Simulation summary

MACE-MPA-0 (machine-learned potential) predicts that RuCo₂Si₆ (P3̄m1) (-1% biaxial strain in the (11-20) plane) has a mean atomic volume of 14 Å^3/atom. rev-vdW-DF2 predicts that TiPtS₂Se₂ (P3̄m1) (+3% biaxial strain in the (0001) plane) has a mean atomic volume of 21 Å^3/atom. DFT (LDA) predicts that InGaO3 (Cm) has a theoretical electronic band gap of 1.2 eV. As measured, InGaO3 (β-Ga2O3 type, C2/m) has a band gap of 3.3 eV (approximate). PBE+D3(BJ) gives TaMoS₂Se₂ (P6̄m2) a length of lattice vector a of 3.289 Å, a unit-cell parameter c of 12.31 Å, a theoretical density of 7.182 g/cm³, a mean nearest-neighbor separation of 2.496 Å, a shortest center-to-vertex distance in the Mo coordination polyhedron of 2.527 Å and a distance from Mo to its farthest first-shell neighbor of 2.527 Å.